Simulation summary

According to r2SCAN+rVV10, an antifluorite K2Te(1 1 1) slab has an E_vac − E_VBM of 3.7 eV.